Simulation summary

HfMnCrO6 (P312) by SCAN (remark: doubtful: it includes the strain energy of another functional's geometry) → formation energy -2.7 eV per atom
MgWN2 (P63/mmc), +1% biaxial strain in the (0001) plane by MN12-L → hole mass (harmonic mean over directions) 0.361 m_e
α-cristobalite SiO2 (P41212) by non-SCC DFTB (tight binding) → energy relative to the P1 structure -24.94 meV/atom
Cu2CdSiO2Te2 (C2, #5) by SevenNet-0 (machine-learned potential) → lowest optical phonon at the zone centre (negative if imaginary) -36.53 cm⁻¹
FeAu2In (Pmmm, #47) by PBEsol → volume 17 Å³ per atom
zirconium germanate (I4_1/a, #88), (001) plane strained biaxially by -0.5% by GLLB-SC → calculated smallest direct gap 7.039 eV
MnAg5 (Cmmm, #65) by r2SCAN → density of states within about 0.2 eV of the Fermi level 0.322 states/eV per atom, spin polarisation near the Fermi level -17.56 %, largest spin moment on one atom 4.466 μB
ZnGa2GeO6 (R3, #146) by sX-LDA (remark: doubtful) → hole mass (harmonic mean over directions) 1.808 m_e
Sc4AsS4 (C2/m, #12), under uniaxial strain of +4.5% in the [100] direction, other dimensions fixed by r2SCAN → calculated band gap 0.0 eV
R-niobium pentoxide (C2/m, #12), (100) plane strained biaxially by -0.75% by r2SCAN+rVV10 → hole mass (harmonic mean over directions) 1.882 m_e, energy relative to the unstrained cell 1.186 meV/atom, mean in-plane stress, positive in tension -1.881 GPa
CsLiZrF6 (P312, #149), (0001) plane strained biaxially by -3% by vdW-DF-cx → hole mass (harmonic mean over directions) 2.352 m_e
Ti3Pd2Ni2P4 (Pm, #6) by SCAN+rVV10 (remark: doubtful: it includes the strain energy of another functional's geometry) → formation energy -1.0 eV per atom
Li2HgGeTe2S2 (C2, #5) by r2SCAN → formation energy -0.7 eV per atom
Ca2SnZnO4 (P2/m), at 16 GPa by PET-OMAD-S (machine-learned potential) → volume 12 Å³ per atom
PdSn3 (Cmce, #64) by mBEEF → density of states within about 0.4 eV of the Fermi level 0.364 states/eV per atom
Y2ZrIr3 (P4/mmm, #123) by MS0 → volume 19 Å³ per atom
RaCrS2 (P4/nmm, #129), (110)-layered antiferromagnetic order by SCAN → magnetic moment 0.0 μB per atom
LiCrTe2 (P-3m1, #164), uud spin arrangement by mTASK → magnetic moment 0.3 μB per atom
UCo2Ni2Sn (Imm2, #44), +3.6% (100) biaxial strain, out-of-plane dimension fixed by PBEsol (remark: doubtful: the average over energy may be far from the value at the Fermi level itself, and can even change the other way) → density of states within about 0.2 eV of the Fermi level 1.134 states/eV per atom
HgAl2Po4 (I-4), +3% biaxial strain in the (001) plane by GAM → volume 41 Å³ per atom
MnCoFe2Ni2 (P2/m, #10) by BLYP → magnetic moment 1.2 μB per atom
Zn2Ge2PAs3 (Fmm2, #42) by PBEsol → volume 22 Å³ per atom
TiMoGe (Pnma, #62) by HSE06 → calculated band gap 0.0 eV
SrMg2Zn2 (I4/mmm, #139) by PET-OMat-S (machine-learned potential) → shear modulus (Hill average) 12.43 GPa, Young's modulus (Hill average) 33.07 GPa, elastic constant C11 38.00 GPa, elastic constant C12 35.02 GPa, elastic constant C13 22.15 GPa, elastic constant C33 57.71 GPa
Fe5Co2Ni (R3m, #160) by r2SCAN → volume 11 Å³ per atom
CoPdB2 (Pmc2_1, #26) by r2SCAN → density of states within about 0.2 eV of the Fermi level 0.527 states/eV per atom
HgZnSSe (P63mc) by r2SCAN → formation energy -0.5 eV per atom
MgSn3PbSe5 (Cm, #8), -0.5% uniaxial strain parallel to [001] by PET-MAD-S 1.6 (machine-learned potential) → volume 27 Å³ per atom
GeCl3F3Si (C2/m, #12), pressure: 1 GPa by r2SCAN+rVV10+SOC → hole mass (harmonic mean over directions) 1.474 m_e
C6H6IN (P2_1/m, #11) by r2SCAN+D3(BJ) → mean distance from the I site to its first shell of neighbours 2.128 Å
Zn8S6TeSe (Pm, #6) by SevenNet-0 (machine-learned potential) → volume 22 Å³ per atom
PuOs2Ge2 (I4/mmm, #139) by r2SCAN → volume 18 Å³ per atom